Simulation summary

TiNb2N3 in C2/c by DFT (PBE) → heat of formation -1.22 eV/atom
ordered W0.5Mo0.5O3 in P4cc, biaxially strained by -1.5% in the (001) plane by r2SCAN meta-GGA → hole effective mass (harmonic mean over directions) 1.199 m0, total energy per atom referenced to zero strain 4.155 meV/atom, average in-plane normal stress (+ tensile, − compressive) -3.064 GPa
KBiSn2O6 in P4/mmm by WC → computed VBM–CBM gap 1.59 eV
Mg2CdZnTe4 in R3m by DFT (PBE) → computed VBM–CBM gap 1.11 eV